Calculated properties

4H-SiC in P63mc, interstitial As, 4H polytype, charge +5, no free-carrier scattering, 1e20 defects/cm³, averaged over directions; PBEsol (partly with r²SCAN force constants) + T-matrix and Boltzmann transport (remark: the same calculation in r2SCAN missed its lab check on dopants that give free carriers; the defect's scattering is probably a little low; from a small supercell, whose images affect the defect strongly); lattice thermal conductivity κ$_L$ at 300 K with the defect modeled as a massless force-constant perturbation: 227 W/m·K
α-Ga2O3 in R-3c, Zn on Ga's site, charge +1, 2 unpaired electrons, no free-carrier scattering, 1e20 defects/cm³, averaged over directions; r²SCAN + T-matrix and Boltzmann transport (remark: this method missed its lab check on dopants that give free carriers; the defect's scattering is probably a little low; leaves out scattering by the defect's spin or reorientation; the change in the bonds probably reaches beyond the atoms calculated; sensitive to a small gap between the defect's levels); LTC at 300 K with the defect modelled solely by changes in interatomic force constants: 15.2 W/m·K